Formula; Space group; System; Theory; Remark; Result
gaseous TiF3(NMe2); -; name: (dimethylamido)trifluorotitanium; binary-encounter-Bethe (BEB) theory on G0W0 levels//ωB97X-D3(BJ); not checked against measurements; "electron-impact TICS at 10 eV 0.0250 Å²; electron-impact TICS at 12 eV 0.242 Å²; electron-impact TICS at 15 eV 0.799 Å²; electron-impact TICS at 20 eV 3.54 Å²; electron-impact TICS at 30 eV 8.15 Å²; electron-impact TICS at 50 eV 12.6 Å²"
diamond cubic silicon; Fd-3m; C_Si–Bi_Si center, charge 0, spin 1/2, about C3v symmetry, nucleus: Si with 4 Si at 2.33 to 2.36 Å, 6.46 Å from the atom with the most spin, mean of 3 alike; hybrid DFT (HSE06); the isotropic part lacks core polarization; "²⁹Si HFC A_xx (principal value of smallest magnitude) -2.55 MHz; ²⁹Si A-tensor principal component of second-largest magnitude -3.58 MHz; largest-magnitude principal component of A(²⁹Si) -5.51 MHz"
interstitial Be in amorphous Ru72B28; -; relaxed from the largest voids, mean over sites; RPBE on r²SCAN geometries; "not checked against measurements; a learned potential made the glass"; "formation energy in the Be-rich limit (bulk Be reference) -0.59 eV; solution energy at the easiest hop's saddle against bulk Be 0.57 eV"
amorphous Si2N2O surface with 1.7 NH2/nm², 3.4 OH/nm² and 3.4 NH/nm²; -; etch step (*N)(*O)2Si(NH2) + HF(g) + HF(g) → (*O)2SiF(NH2) + *NH + HF(g) (HF breaking the Si-N back bond, with a second HF as the proton's relay), at the Si that starts bonded to O at 1.63, O at 1.64, N at 1.71 and N at 1.72 Å, whose 1.72 Å bond breaks, 1.18 nm² cell; r²SCAN+rVV10; "not checked against measurements; one patch of a glass that a learned potential made; one site of one small amorphous model; the surface is metastable, as it has a lower form"; "co-adsorption energy of the two reactant molecules (negative if bound) -1.82 eV; reaction energy E_rxn (separated reactants to separated products, best of the sites sampled) -0.67 eV"
AlH(CH3)2(ads) on (Al,Ni)-terminated NiAl(110) (Ni precoverage = 22.4 atoms/nm²); -; 0.94 nm² cell; rev-vdW-DF2; "this method missed its lab check on clean surfaces; the surface itself rearranges; the program warned about an electronic state; the layer rearranges into a higher form than its reference, and a lower one may exist; an adsorbed state may be short-lived; it may split as it lands"; "energy of adsorption (negative = exothermic) -2.73 eV; change in adsorption energy relative to the clean surface (positive = weaker binding) -0.95 eV"
fluorinated bixbyite In2O3(111), with 10.1 F per nm²; -; recoil ejection of InF from the surface, kick along the outward normal to the group InF as a whole with ligands that it shared with its neighbours, which has 2 In-O, 3 In-F and 1 F-In bonds to the surface and whose In lies 1.32 Å below the highest atom, 1.78 nm² cell at 0 K, one trajectory after a recoil of 11.77 eV, the departing fragment being the kicked atoms with any ligands that hung on them, less any that have broken away; r²SCAN molecular dynamics; -; "sum of the atomic-sphere magnetic moments of the departing fragment at 14.14 fs 0.00 μB; sum of the atomic-sphere magnetic moments of the departing fragment at 26.03 fs 0.00 μB; sum of the atomic-sphere magnetic moments of the departing fragment at 41.62 fs 0.00 μB; sum of the atomic-sphere magnetic moments of the departing fragment at 57.14 fs 0.00 μB; sum of the atomic-sphere magnetic moments of the departing fragment at 75.17 fs 0.00 μB; sum of the atomic-sphere magnetic moments of the departing fragment at 95.58 fs 0.00 μB"
wurtzite gallium nitride; P6_3mc; F_i–Be_Ga center, charge 0, C1 symmetry, local vibrational mode: the highest of 5; DFT (r2SCAN); may lie within the host's longitudinal optical band; "wave number within the harmonic approximation 774 cm⁻¹; harmonic wavenumber after ¹⁴N → ¹⁵N isotope substitution at an N site 1.80 Å from the defect Be atom 763 cm⁻¹"
o-Hf0.5Zr0.5O2(100)/a-SiO2 heterostructure; -; "O vacancy with added Cl (charge +1; 0.6 Å into the orthorhombic Hf0.5Zr0.5O2 from the interface; nearest its centre are Cl at 0.0 Å, Zr at 2.4 Å and Hf at 2.5 Å) in a stack"; PBEsol on HSE06 geometries; "atoms' shifts narrowly missed their lab check; one small model of the interface; the alloy is an ordered stand-in"; "defect-induced Hf 4f BE shift in the initial-state approximation (one atom, 2.8 Å from the defect center) 0.35 eV; initial-state O 1s BE shift due to the defect for the atom with the 3rd highest of 3 distinct values 2.9 Å from its center 0.13 eV; initial-state O 1s core-level shift (CLS) in binding energy due to the defect for a single atom at 2.9 Å from its centre (2nd highest in value of 3 inequivalent sites there) 0.28 eV; initial-state O 1s binding-energy shift caused by the defect (mean over 3 atoms 2.9 Å from the defect's centre, the highest in value of 3 sorts there) 0.35 eV; defect-induced Si 2p BE shift in the initial-state approximation (one atom, 2.9 Å from the defect center) 0.41 eV; defect-induced O 1s BE shift in the initial-state approximation (one atom, 3.1 Å from the defect center) 0.22 eV"
monoclinic ZrO2; P21/c; F on O's site next to interstitial F, charge -1, spin 1/2, on the O site with 3 Zr at a mean 2.09 Å, about C1 symmetry, nucleus: O with 4 Zr at 2.17 to 2.30 Å, 2.19 Å from the atom with the most spin; r²SCAN on HSE06 geometries; -; "¹⁷O nuclear quadrupole coupling e²Qq/h -0.23 MHz; site spin magnetisation (Voronoi-cell integration) 0.045 electrons"
As on the Si site near the interface of Si4O5N2 on Si(001); -; 1.6 Å into the amorphous Si4O5N2 from interface 2, at a site bonded to 1 N + 3 O; hybrid DFT (HSE06); "one site in one model; includes a wider rearrangement of the stack; not converged with the cell's size; this method missed its lab check; includes rebonding"; "unrelaxed charge transition level (0 → +1, initial-state geometry) with respect to the valence band top of Si -0.04 eV; reorganisation energy released in charge state +1 after vertical charge transition from 0 0.67 eV; mass-weighted displacement ΔQ between charge states +1 and 0 19.3 amu^½ Å"
wurtzite aluminum nitride; -; Sc_Al–Li_Al center, charge -1, spin 1/2, about Cs symmetry, nucleus: Li with 4 N at 1.95 to 2.29 Å, part of the defect, 2.29 Å from the atom with the most spin; hybrid DFT (HSE06); -; p-orbital spin population in the atom's PAW sphere 0.001 electrons
zirconium silicate; I4_1/amd; point defect N_O, net spin 2 μB at charge +3 and 1 μB at charge +2, in a metastable form at charge +2; DD-r²SCAN; "one charge is never the lowest (negative U); the same atoms are lower as another defect"; "mass-weighted displacement ΔQ between charge states +3 and +2 3.75 amu^½ Å; max. atomic displacement, +3/+2 0.60 angstrom"